## amorphous TiO2 with 4.1 OH per square nanometre, following O-H* + MoO2Cl2 → O-MoO2Cl* + HCl, reaction MoO2Cl* + H2 → MoHOCl(OH)*, 1.46 nm² surface unit cell, gas-phase pressure of 10 Pa
transition-state theory on rev-vdW-DF2//r2SCAN+rVV10 results
remark: not checked against measurements; one patch of a glass that a learned potential made; the precursor's own reaction is doubtful; with estimated vibrations
decadic logarithm of the rate coefficient in s⁻¹ for reaction out of the adsorbed state at 250 °C: -5.6

## amorphous Al2O3 film surface with an areal OH density of 7.2/nm², reaction [C2H5S]* + MoO2Cl2 → Cl* + [C2H5S]MoO2Cl at a full inhibitor layer of ethanethiol (bound by EtSH + OH* → C2H5S* + H2O; 4.5 per nm²), less one molecule per cell,, 1.11 nm² surface unit cell, gas-phase pressure of 10 Pa
transition-state theory on ωB97M-V//r2SCAN+rVV10 results
remark: not checked against measurements; one patch of a glass that a learned potential made; the slab has a lower form; with estimated vibrations
decadic logarithm of the rate coefficient in s⁻¹ for reaction out of the adsorbed state at 400 °C: 6.8

## dried a-SiO2 with strained, exposed Si sites and 1.4 free OH/nm², reaction [C2H6N]* + MoO2Cl2 → Cl* + [C2H6N]MoO2Cl at a full inhibitor layer of (dimethylamino)trimethylsilane (bound by SiMe3(NMe2) → SiC3H9* + C2H6N*; 0.7 per nm²), 1.45 nm² surface unit cell, gas-phase pressure of 10 Pa
transition-state theory on optB88-vdW//r2SCAN+rVV10 results
remark: not checked against measurements; one patch of a glass that a learned potential made; the slab has a lower form; with estimated vibrations
decadic logarithm of the rate coefficient in s⁻¹ for reaction out of the adsorbed state at 400 °C: -3.6

## hydroxylated m-ZrO2(-111) slab carrying 4.5 bridging OH per nm², reaction [C4H10O3P]H* + MoCl5 → [C4H10O3P]MoCl4* + HCl at a full inhibitor layer of butylphosphonic acid (bound by BuPO3H2 + OH* → PC4H10O3* + H2O; 4.5 per nm²), 1.33 nm² surface unit cell, gas-phase pressure of 10 Pa
transition-state theory on rev-vdW-DF2//r2SCAN+rVV10 results
remark: not checked against measurements; a higher saddle may lie on the way; an unconfirmed saddle; the reference layer relaxed to a lower form; with estimated vibrations
decadic logarithm of the rate coefficient in s⁻¹ for reaction out of the adsorbed state at 400 °C: -0.2

## bare Ru(0001), reaction [C5H14NSi]* + Hf(OtBu)4 → OtBu* + [C5H14NSi]Hf(OtBu)3* (Hf(OtBu)4 = tetrakis(tert-butoxo)hafnium) at a full inhibitor layer of (dimethylamino)trimethylsilane (bound by SiMe3(NMe2) → SiC5H14N* + ½ H2; 1.9 per nm²), 1.57 nm² cell, gas at 10 Pa
transition-state theory on rev-vdW-DF2//r2SCAN+rVV10 results
remark: not checked against measurements; a structure isn't fully relaxed; from a constrained structure, not a true saddle; with estimated vibrations
decadic logarithm of the rate coefficient in s⁻¹ for reaction out of the adsorbed state at 250 °C: -10.5

## amorphous HfO2 film surface with an areal OH density of 6.7/nm², reaction O-[C4H12NSi]* + Hf(NEtMe)4 → O-Hf(NEtMe)3* + [C4H12NSi]NEtMe (Hf(NEtMe)4 = tetrakis(ethylmethylamido)hafnium) at a full inhibitor layer of bis(dimethylamino)dimethylsilane (bound by SiMe2(NMe2)2 + H* → SiC4H12N* + C2H7N; 1.7 per nm²), less one molecule per cell,, 1.19 nm² surface unit cell, gas-phase pressure of 10 Pa
transition-state theory on optB88-vdW//r2SCAN+rVV10 results
remark: not checked against measurements; crowded by its periodic images; from a constrained structure, not a true saddle; one patch of a glass that a learned potential made; with estimated vibrations
decadic logarithm of the rate coefficient in s⁻¹ for reaction out of the adsorbed state at 250 °C: -4.6

## a-Si3N4 surface bearing 4.3 NH2 groups and 4.3 NH groups per nm², reaction Mo(CO)6 → Mo(CO)5* + CO at a full inhibitor layer of butanoic acid (bound by nPrCOOH + NH2* → C4H7O2* + NH3; 4.3 per nm²), less one molecule per cell,, 1.16 nm² surface unit cell, gas-phase pressure of 10 Pa
transition-state theory on optB88-vdW//r2SCAN+rVV10 results
remark: not checked against measurements; an unconfirmed saddle; its edge-sharing tetrahedra may be unusually reactive; one patch of a glass that a learned potential made; the slab has a lower form; with estimated vibrations
decadic logarithm of the rate coefficient in s⁻¹ for reaction out of the adsorbed state at 250 °C: -4.2

## clean TiN(100), reaction benzaldehyde → C7H6O* (in which its C bonds to the surface's N), 1.16 nm² surface unit cell, gas-phase pressure of 10 Pa
transition-state theory on rev-vdW-DF2//r2SCAN+rVV10 results
remark: this method missed its lab check on sticking probabilities
decadic logarithm of the rate coefficient in s⁻¹ for reaction out of the adsorbed state at 250 °C: 4.2

## bare W(110), reaction [C2H3O2]* + Hf(OtBu)4 → OtBu* + [C2H3O2]Hf(OtBu)3* (Hf(OtBu)4 = tetrakis(tert-butoxo)hafnium) at a full inhibitor layer of acetic acid (bound by AcOH → C2H3O2* + ½ H2; 7.4 per nm²), less one molecule per cell,, 1.48 nm² cell, gas at 10 Pa
transition-state theory on rev-vdW-DF2//r2SCAN+rVV10 results
remark: not checked against measurements; from a constrained structure, not a true saddle; with estimated vibrations
decadic logarithm of the rate coefficient in s⁻¹ for reaction out of the adsorbed state at 250 °C: -55.1

## model native oxide of W: a-WO3, 4.1 OH nm⁻², reaction O-H* + MoCl5 → O-MoCl4* + HCl at a full inhibitor layer of butylphosphonic acid (bound by BuPO3H2 + OH* → PC4H10O3* + H2O; 1.4 per nm²), 1.46 nm² surface unit cell, gas-phase pressure of 10 Pa
transition-state theory on rev-vdW-DF2//r2SCAN+rVV10 results
remark: not checked against measurements; from a constrained structure, not a true saddle; one patch of a glass that a learned potential made; the products lie above the transition state; with estimated vibrations
decadic logarithm of the rate coefficient in s⁻¹ for reaction out of the adsorbed state at 400 °C: 6.2

## Cu2O(100) with 5.6 bridging OH per nm² (a model of copper's native oxide), reaction RuCp2 → Ru(C5H5)* + C5H5* (RuCp2 = bis(cyclopentadienyl)ruthenium), 1.43 nm² cell, gas at 10 Pa
transition-state theory on optB88-vdW//r2SCAN+rVV10 results
remark: r2SCAN+rVV10 missed its lab check on sticking probabilities; with estimated vibrations
decadic logarithm of the rate coefficient in s⁻¹ for reaction out of the adsorbed state at 250 °C: -11.6

## bare Mo(110), reaction Hf(NMe2)4 → Hf(NMe2)3* + NMe2* (Hf(NMe2)4 = tetrakis(dimethylamido)hafnium) at a full inhibitor layer of trimethoxy(propyl)silane (bound by Si(nPr)(OMe)3 → SiC5H13O2* + CH2O* + ½ H2; 2.0 per nm²), 1.54 nm² cell, gas at 10 Pa
transition-state theory on rev-vdW-DF2//r2SCAN+rVV10 results
remark: not checked against measurements; an unconfirmed saddle; the inhibitors move aside, over an unknown barrier; with estimated vibrations
decadic logarithm of the rate coefficient in s⁻¹ for reaction out of the adsorbed state at 250 °C: -6.5

## amorphous Ta2O5 film surface with an areal OH density of 4.7/nm², reaction [C6H6N]* + MoO2Cl2 → Cl* + [C6H6N]MoO2Cl at a full inhibitor layer of aniline (bound by aniline + OH* → C6H6N* + H2O; 3.9 per nm²), less one molecule per cell,, 1.27 nm² surface unit cell, gas-phase pressure of 10 Pa
transition-state theory on rev-vdW-DF2//r2SCAN+rVV10 results
remark: not checked against measurements; one patch of a glass that a learned potential made; the slab has a lower form; with estimated vibrations
decadic logarithm of the rate coefficient in s⁻¹ for reaction out of the adsorbed state at 400 °C: 7.6